Simulation summary

Compound & Space group & System & Functional & Remark & Result \\
\hline
Pt2Cu3Al5 & P4/mmm & +3.6% uniaxial strain along [110] & EAM (force field) & doubtful: it relaxed to a cell whose proportions differ from the given one's by over 8% & ΔE vs. the undeformed cell 6.421 meV per atom; stress along the uniaxial loading direction (positive for tension) 4.069 GPa \\
orthorhombic Ni$_{3}$MnSc$_{2}$ & Cmmm & -0.8% [001] uniaxial strain & MACE-MPA-0 (machine-learned potential) & - & ΔE vs. the undeformed cell 0.246 meV per atom; stress along the uniaxial loading direction (positive for tension) -0.676 GPa \\
tetragonal Ga$_{2}$Ti$_{2}$Fe & P4/mbm & under biaxial strain of +3% in the (001) plane, other dimensions fixed & PET-OMat-S (machine-learned potential) & - & ΔE vs. the undeformed cell 20.02 meV per atom; ⟨σ$_{∥}$⟩ (tension positive) 6.683 GPa \\
tetragonal Hg$_{3}$SeTe$_{2}$ & I-4m2 & strained +3.6% in shear between [100] and [001] & Stillinger-Weber (force field) & - & ΔE vs. the undeformed cell 2.430 meV per atom; tangential stress 0.675 GPa \\
monoclinic CdSnSSe & P2/m & biaxially strained by -2.4% in the (001) plane & DFT (LDA) & - & ΔE vs. the undeformed cell 7.675 meV per atom; ⟨σ$_{∥}$⟩ (tension positive) -2.335 GPa \\
rhombohedral BiSnSe$_{3}$ & R-3 & biaxially strained by -1.6% in the (0001) plane & r²SCAN+D3(BJ) & - & ΔE vs. the undeformed cell 4.089 meV per atom; ⟨σ$_{∥}$⟩ (tension positive) -1.391 GPa \\
Ba6Se4S & C2/m & +2% biaxial strain in the (100) plane, other dimensions held & DFT-r2SCAN & - & ΔE vs. the undeformed cell 6.500 meV per atom; ⟨σ$_{∥}$⟩ (tension positive) 1.380 GPa \\
Sn$_{2}$TiSe$_{6}$ & - & atomically thin sheet, both in-plane lattice constants changed by +2% & DFT-r2SCAN & - & ΔE vs. the undeformed cell 7.687 meV per atom; average in-plane stress (tensile positive) 1.499 N/m \\
monoclinic AgCd$_{3}$Sc$_{8}$ & C2/m & strained +2.25% in shear between [010] and [100] & PET-OMAD-S (machine-learned potential) & - & ΔE vs. the undeformed cell 1.009 meV per atom; tangential stress 0.659 GPa \\
tetragonal PtBa$_{2}$O$_{2}$F$_{2}$ & I4/mmm & biaxially strained by -1.2% in the (110) plane & MACE-MPA-0 (machine-learned potential) & - & ΔE vs. the undeformed cell 1.786 meV per atom; ⟨σ$_{∥}$⟩ (tension positive) -1.337 GPa \\
tetragonal Ru$_{2}$MoNb$_{3}$ & P4/mmm & uniaxially strained by +1.5% along [001], zero transverse strain & MS0 & - & ΔE vs. the undeformed cell 3.827 meV per atom; stress along the uniaxial loading direction (positive for tension) 5.717 GPa \\
tetragonal Al$_{2}$Ru & I4/mmm & uniaxially strained by +2% along [110], zero transverse strain & WC & - & ΔE vs. the undeformed cell 5.823 meV per atom; stress along the uniaxial loading direction (positive for tension) 6.553 GPa \\
Rb2MnBr4 & Fmmm & +2% uniaxial strain along [001] & SevenNet-l3i5 (machine-learned potential) & - & ΔE vs. the undeformed cell 1.045 meV per atom; stress along the uniaxial loading direction (positive for tension) 0.453 GPa \\
tetragonal Nb$_{5}$Ba$_{2}$O$_{9}$ & P4/mmm & biaxially strained by +1.5% in the (100) plane & SevenNet-l3i5 (machine-learned potential) & - & ΔE vs. the undeformed cell 6.560 meV per atom; ⟨σ$_{∥}$⟩ (tension positive) 4.878 GPa \\
Bi2Si2O7 & C2/m & +0.5% biaxial strain in the (001) plane & MACE-MPA-0 (machine-learned potential) & - & ΔE vs. the undeformed cell 0.349 meV per atom; ⟨σ$_{∥}$⟩ (tension positive) 0.784 GPa \\
BC8 Si & - & +3.6% [001] uniaxial strain & MS0 & - & ΔE vs. the undeformed cell 13.76 meV per atom; stress along the uniaxial loading direction (positive for tension) 6.788 GPa \\
trigonal Ga$_{4}$Al$_{2}$As$_{3}$Bi$_{3}$ & P3m1 & strained +1.8% in shear between [11-20] and [0001] & DFT-r2SCAN & - & ΔE vs. the undeformed cell 0.760 meV per atom; tangential stress 0.508 GPa \\
tetragonal Pd$_{6}$InTe & P4/mmm & uniaxially strained by +2% along [110], zero transverse strain & SevenNet-l3i5 (machine-learned potential) & - & ΔE vs. the undeformed cell 3.786 meV per atom; stress along the uniaxial loading direction (positive for tension) 3.486 GPa \\
Sn5S6Te4 & P3m1 & -0.8% biaxial strain in the (0001) plane & rev-vdW-DF2 & doubtful & ΔE vs. the undeformed cell 1.109 meV per atom \\
trigonal InBPSb & P3m1 & -3.6% [1-100] uniaxial strain & DFT-PBEsol & - & ΔE vs. the undeformed cell 11.27 meV per atom; stress along the uniaxial loading direction (positive for tension) -4.532 GPa \\
rhombohedral Al$_{2}$Sc$_{2}$YN$_{5}$ & R3m & biaxially strained by -3% in the (0001) plane & DFT-PBEsol & - & ΔE vs. the undeformed cell 31.75 meV per atom; ⟨σ$_{∥}$⟩ (tension positive) -16.45 GPa \\
monoclinic SrGe$_{2}$I$_{6}$ & C2/m & biaxially strained by -2% in the (001) plane & r²SCAN+rVV10 & - & ΔE vs. the undeformed cell 2.596 meV per atom; ⟨σ$_{∥}$⟩ (tension positive) -0.501 GPa \\
triclinic C$_{8}$H$_{7}$BrO$_{2}$ & P-1 & under biaxial strain of +2% in the (001) plane, other dimensions fixed & r²SCAN+D3(BJ) & - & ΔE vs. the undeformed cell 0.572 meV per atom; ⟨σ$_{∥}$⟩ (tension positive) 0.373 GPa \\
monoclinic HfO$_{2}$ & P2$_{1}$/c & biaxially strained by -2.25% in the (001) plane & PET-OMAD-S (machine-learned potential) & - & ΔE vs. the undeformed cell 15.34 meV per atom; ⟨σ$_{∥}$⟩ (tension positive) -9.708 GPa \\